Q: What does GGA-PBEsol give for Bi_Te in Pb₄S₂SeTe (P1̄) (1 in every 4 substituted)?
A: The energy of substitution is 1.61 eV.

Task: estimate the OFR2 result for Cd_Al (site 2 of 2) in Al₃La₉N₂ (P3̄m1) (1 in every 6 substituted) (remark: doubtful: it includes the strain energy of another functional's geometry).
Answer: energy of substitution 0.20 eV

Task: estimate the r²SCAN result for La_Y (next to 1 As, 2 P and 3 Te) in Y₈AsP₃Te₄ (R3̄m) (1 in every 16 substituted).
Answer: energy of substitution -0.06 eV

Q: What does HSE give for Zn_Au in AlAu₂Hf (Fm3̄m) (1 in every 16 substituted) (remark: doubtful)?
A: The energy of substitution is 0.95 eV.